Computed values

According to DFT (r2SCAN), Ga substituting for Zn in Fe3ZnC [Pm-3m] (1 in 8) has a mean density of states in a window of roughly ±0.4 eV centred on EF of 0.792 states/eV per atom, a spin polarization near the Fermi level of -58.49 %, a total magnetization of the cell of 55.99 μ_B and a maximum site-projected spin moment of 2.421 μ_B.
At the MS1 level, a neutral Hf-on-Ta antisite (Hf_{Ta}) in hafnium tantalum carbide Hf3Ta2C5 [C2/m] (supercell of 30 atoms) shows a mean density of states in a window of roughly ±0.4 eV centred on EF of 0.230 states/eV per atom.
At the DFT-PBEsol level, a substitutional Co impurity at the Ru site (Co_{Ru}) (site 2 of 2) in Nb-Ru compound NbRu3 [I4/mmm] (1 out of 24) shows a mean density of states in a window of roughly ±0.4 eV centred on EF of 1.056 states/eV per atom.
According to DFT-PBEsol, a neutral Ca vacancy (V_{Ca}) in Ca-In compound CaIn3 [P63/mmc] (supercell of 24 atoms) has a mean density of states in a window of roughly ±0.4 eV centred on EF of 0.530 states/eV per atom.
At the rVV10 level, the Nb-Ru-Co compound NbRuCo4 [F-43m] shows a mean density of states in a window of roughly ±0.4 eV centred on EF of 1.377 states/eV per atom, a spin polarization near the Fermi level of -36.50 % and a maximum site-projected spin moment of 1.310 μ_B.
According to mTASK, the manganese vanadium boride MnVB6 [Cm] has a mean density of states in a window of roughly ±0.4 eV centred on EF of 0.191 states/eV per atom, a spin polarization near the Fermi level of 29.17 % and a maximum site-projected spin moment of 2.252 μ_B.
At the hybrid DFT (HSE06) level, the La-Rh-Cu-Zn compound LaRhCuZn [R3m] shows a mean density of states in a window of roughly ±0.4 eV centred on EF of 0.398 states/eV per atom.
According to mBEEF, LaCoPbGeSi [Imm2] has a mean density of states in a window of roughly ±0.4 eV centred on EF of 0.385 states/eV per atom.
According to rev-vdW-DF2, CuCN2 [Cmcm] (remark: doubtful) has a mean density of states in a window of roughly ±0.4 eV centred on EF of 0.349 states/eV per atom.
According to r²SCAN+SOC, the tin germanide SnGe [Cm] has a mean density of states in a window of roughly ±0.4 eV centred on EF of 0.108 states/eV per atom.
According to hybrid DFT (HSE06), a substitutional Al impurity at the Si site (Al_{Si}) (next to 5 Hf, 3 Pd and 1 Si) in hafnium palladium silicide Hf2PdSi2 [C2/m] (1 out of 12) has a mean density of states in a window of roughly ±0.4 eV centred on EF of 0.313 states/eV per atom.
At the DFT (r2SCAN) level, the Co-Ni-Cu compound Co6NiCu3 [P3m1] shows a mean density of states in a window of roughly ±0.4 eV centred on EF of 0.715 states/eV per atom, a spin polarization near the Fermi level of -61.58 % and a maximum site-projected spin moment of 1.845 μ_B.
At the DFT-PBEsol level, Zn substituting for Sn (site 1 of 2) in Mn2FeSn3 [Cmmm] (1 in 18) shows a mean density of states in a window of roughly ±0.4 eV centred on EF of 0.559 states/eV per atom, a spin polarization near the Fermi level of -36.29 %, a total magnetization of the cell of 36.71 μ_B and a maximum site-projected spin moment of 2.471 μ_B.
At the WC level, Ni substituting for Mn in Mn2CoB2 [Cmmm] (8.33% Ni) shows a mean density of states in a window of roughly ±0.4 eV centred on EF of 0.707 states/eV per atom, a spin polarization near the Fermi level of -5.78 %, a total magnetization of the cell of 28.71 μ_B and a maximum site-projected spin moment of 2.017 μ_B.
At the DFT-PBEsol level, Ti substituting for Sc in Sc3Ir2CoSn3 [P-62m] (1 in 9) shows a mean density of states in a window of roughly ±0.4 eV centred on EF of 0.562 states/eV per atom, a total magnetization of the cell of 0.000 μ_B and a maximum site-projected spin moment of 0.000 μ_B.
At the r²SCAN+D3(BJ) level, Mo3VS6Se2 [P3m1] shows a mean density of states in a window of roughly ±0.4 eV centred on EF of 0.143 states/eV per atom, a spin polarization near the Fermi level of -24.77 % and a maximum site-projected spin moment of 1.072 μ_B.
According to TM, Yb5Au3 [I4/mcm] has a mean density of states in a window of roughly ±0.4 eV centred on EF of 0.518 states/eV per atom.
At the hybrid DFT (HSE06) level, Sn substituting for Ge in Y4Ge2N [I4/mmm] (1 in 10) shows a mean density of states in a window of roughly ±0.4 eV centred on EF of 0.547 states/eV per atom.
At the optPBE-vdW level, a substitutional W impurity at the Ti site (W_{Ti}) in Mg-Ti-Pd compound Mg2TiPd9 [P4/mmm] (1 out of 4) shows a mean density of states in a window of roughly ±0.4 eV centred on EF of 0.820 states/eV per atom.
According to hybrid DFT (HSE06), a neutral Ge vacancy (V_{Ge}) (site 2 of 5) in tin germanide Sn3Ge5 [Cm] (supercell of 32 atoms) has a mean density of states in a window of roughly ±0.4 eV centred on EF of 0.140 states/eV per atom.
According to HSE03, Ba2ScPd4Sn3 [P-4m2] has a mean density of states in a window of roughly ±0.4 eV centred on EF of 0.536 states/eV per atom.
According to AM05, a neutral Fe-on-Pt antisite (next to 2 Fe and 10 Ni) in FePt3Ni8 [P2/m] (24-atom cell) has a mean density of states in a window of roughly ±0.4 eV centred on EF of 1.295 states/eV per atom, a spin polarization near the Fermi level of -50.89 %, a total magnetization of the cell of 20.95 μ_B and a maximum site-projected spin moment of 2.889 μ_B.
At the vdW-DF-cx level, a neutral S vacancy (V_{S}) in Pt3TeSSe4 [P3m1] (supercell of 36 atoms) shows a mean density of states in a window of roughly ±0.4 eV centred on EF of 0.291 states/eV per atom.
At the DFT (r2SCAN) level, a neutral Al vacancy (V_{Al}) (next to 4 Al, 2 Mo, 6 Ni and 2 Ti) in Ti-Mo-Ni-Al compound TiMoNi2Al4 [Pmm2] (supercell of 32 atoms) shows a mean density of states in a window of roughly ±0.4 eV centred on EF of 0.629 states/eV per atom.
According to HSE12, the La-Y-Al compound LaYAl2 [P4/mmm] has a mean density of states in a window of roughly ±0.4 eV centred on EF of 0.308 states/eV per atom.
At the WC level, a substitutional Sr impurity at the Ba site (Sr_{Ba}) (site 2 of 3) in barium lanthanum sulfide Ba5La3S8 [R-3m] (1 out of 10) shows a mean density of states in a window of roughly ±0.4 eV centred on EF of 0.326 states/eV per atom.
According to vdW-DF-cx, a neutral La vacancy (V_{La}) (next to 4 Ge, 4 La, 8 Ni and 6 P) in La2Ni4GeP3 [P4mm] (supercell of 30 atoms) has a mean density of states in a window of roughly ±0.4 eV centred on EF of 0.631 states/eV per atom.
According to DFT-PBEsol, a substitutional Hf impurity at the Nb site (Hf_{Nb}) in a sheet of niobium bromide Nb3Br8 (1 out of 9) (remark: doubtful: the average over energy may be far from the value at the Fermi level itself, and can even change the other way) has a mean density of states in a window of roughly ±0.4 eV centred on EF of 0.241 states/eV per atom.
At the rSCAN level, Mo3Rh [Pm-3n] shows a mean density of states in a window of roughly ±0.4 eV centred on EF of 1.129 states/eV per atom.
According to DFT (r2SCAN), a neutral Al-on-Ru antisite in RuCoCu2Al6 [P3m1] (40-atom cell) has a mean density of states in a window of roughly ±0.4 eV centred on EF of 0.262 states/eV per atom.
According to DFT (r2SCAN), Si substituting for Ga (site 1 of 3) in La2Pd3InGa4 [C222] (1 in 12) has a mean density of states in a window of roughly ±0.4 eV centred on EF of 0.509 states/eV per atom.
According to DFT-PBEsol, the Mn-Fe-Co compound Mn2Fe2Co [I4/mmm] has a mean density of states in a window of roughly ±0.4 eV centred on EF of 1.197 states/eV per atom, a spin polarization near the Fermi level of 17.92 % and a maximum site-projected spin moment of 2.546 μ_B.